Ni14ZnGa (Amm2); DFT-r2SCAN; electronic DOS at the Fermi energy 1.03 per eV per atom
intermetallic TaBe2 (Fd-3m); DFT-r2SCAN; electronic DOS at the Fermi energy 0.41 per eV per atom
intermetallic Ag2Zn3Al3 (C2/m); DFT-r2SCAN; electronic DOS at the Fermi energy 0.26 per eV per atom
Ba8AgAu4 (C2/m); DFT-r2SCAN; electronic DOS at the Fermi energy 0.90 per eV per atom
intermetallic Mg4NiCu3 (P4/mmm); DFT-r2SCAN; electronic DOS at the Fermi energy 0.34 per eV per atom
Mn15SnO24 (R-3); r2SCAN+U; electronic DOS at the Fermi energy 0.098 per eV per atom
Ca3CuAg3 (C2/m); DFT-r2SCAN; electronic DOS at the Fermi energy 0.48 per eV per atom
intermetallic BaMg6Sn2 (P4/mmm); DFT-r2SCAN; electronic DOS at the Fermi energy 0.26 per eV per atom
Sr2NiPd4Ge3 (strontium nickel palladium germanide) (P-4m2); DFT-r2SCAN; electronic DOS at the Fermi energy 0.54 per eV per atom
AsTe5Y6 (C2/m); r2SCAN+rVV10; electronic DOS at the Fermi energy 0.46 per eV per atom
MnPdTe6 (manganese palladium telluride) (R-3); r2SCAN+rVV10; electronic DOS at the Fermi energy 0.46 per eV per atom
intermetallic CaPd15Bi4 (P4/mmm); DFT-r2SCAN; electronic DOS at the Fermi energy 0.43 per eV per atom
intermetallic ZrAu4 (Pnma); DFT-r2SCAN; electronic DOS at the Fermi energy 0.36 per eV per atom
CSe2Te3Y6 (C2/m); r2SCAN+rVV10; electronic DOS at the Fermi energy 0.40 per eV per atom
intermetallic Ta6MoPt (I4/mmm); DFT-r2SCAN; electronic DOS at the Fermi energy 0.56 per eV per atom
Nb4InC3 (niobium indium carbide) (P6_3/mmc); DFT-r2SCAN; electronic DOS at the Fermi energy 0.28 per eV per atom